zinc-blende InP (space group F-43m), Ta on In's site, neutral, 2 unpaired electrons, 1e20 defects/cm³ by PBEsol (partly with r2SCAN force constants) + T-matrix and Boltzmann transport (remark: the same calculation in r2SCAN missed its lab check; leaves out scattering by the defect's spin or reorientation; from a small supercell, whose images affect the defect strongly) → κph at 300 K for a 20 nm phonon-boundary scattering length 3.95 W m⁻¹ K⁻¹, κph at 300 K for a 100 nm phonon-boundary scattering length 9.10 W m⁻¹ K⁻¹, κph at 300 K for a 1000 nm phonon-boundary scattering length 18.7 W m⁻¹ K⁻¹
wurtzite AlN, Pd(Al), defect conc. 1E20/cm³, zero charge, 3 unpaired e⁻, directional avg. by r2SCAN + T-matrix and Boltzmann transport (remark: this method missed its lab check; leaves out scattering by the defect's spin or reorientation) → κL (300 K, defect mass perturbation only) 149 W m⁻¹ K⁻¹, phonon thermal conductivity at 300 K with defect-induced force-constant changes but no mass difference 196 W m⁻¹ K⁻¹
monoclinic ZrO2 (space group P2_1/c), B(Zr), q = -1, B relaxed off-site to a vacancy–interstitial-like geometry, no electron–phonon scattering, defect density 1e20 cm⁻³, isotropic average by PBEsol (partly with r2SCAN force constants) + T-matrix and Boltzmann transport (remark: the same calculation in r2SCAN missed its lab check on dopants that give free carriers; the defect's scattering is probably a little low; the host's anharmonic force constants fit less well than usual) → phonon thermal conductivity at 300 K with defect-induced force-constant changes but no mass difference 8.02 W m⁻¹ K⁻¹
4H-SiC, Ca(Si), 4H, Si(k) site, charge state +1, 3 unpaired electrons, free-carrier scattering neglected, defect concentration 1 × 10²⁰ cm⁻³, directionally averaged by PBEsol (partly with r2SCAN force constants) + T-matrix and Boltzmann transport (remark: the same calculation in r2SCAN missed its lab check on dopants that give free carriers; leaves out scattering by the defect's spin or reorientation; from a small supercell, whose images affect the defect strongly) → κL (300 K, defect mass perturbation only) 369 W m⁻¹ K⁻¹
cubic diamond (C), Sn(C), charge state 0, 1×10²⁰ defects per cm³ by PBEsol (partly with r2SCAN force constants) + T-matrix and Boltzmann transport (remark: the same calculation in r2SCAN missed its lab check; from a small supercell, whose images affect the defect strongly) → κL (300 K, defect mass perturbation only) 528 W m⁻¹ K⁻¹, phonon thermal conductivity at 300 K with defect-induced force-constant changes but no mass difference 911 W m⁻¹ K⁻¹
wurtzite ZnO, Nb(Zn), q = +3, n_def = 1 × 10²⁰ cm⁻³, no scattering by free carriers by HSE06 (partly with r2SCAN force constants) + T-matrix and Boltzmann transport (remark: the same calculation in r2SCAN missed its lab check on dopants that give free carriers; the defect's scattering is probably a little low; the change in the bonds probably reaches beyond the atoms calculated) → lattice thermal conductivity perpendicular to the c axis at 300 K 28.4 W m⁻¹ K⁻¹, κph(300 K) along c 26.3 W m⁻¹ K⁻¹
zincblende GaAs (space group F-43m), Ge(As), q = -1, n_def = 1 × 10²⁰ cm⁻³, no scattering by free carriers by r2SCAN + T-matrix and Boltzmann transport (remark: this method missed its lab check on dopants that give free carriers; the defect's scattering is probably a little low; the change in the bonds probably reaches beyond the atoms calculated) → phonon thermal conductivity at 300 K with defect-induced force-constant changes but no mass difference 39.6 W m⁻¹ K⁻¹
beta-Ga2O3 (space group C2/m), Si on Ga's site, tetrahedral Ga site, charge +1, no free-carrier scattering, 1e20 defects/cm³, averaged over directions by r2SCAN + T-matrix and Boltzmann transport (remark: this method missed its lab check on dopants that give free carriers; the defect's scattering is probably a little low) → κph at 300 K for a 20 nm phonon-boundary scattering length 5.50 W m⁻¹ K⁻¹, κph at 300 K for a 100 nm phonon-boundary scattering length 8.83 W m⁻¹ K⁻¹, κph at 300 K for a 1000 nm phonon-boundary scattering length 13.5 W m⁻¹ K⁻¹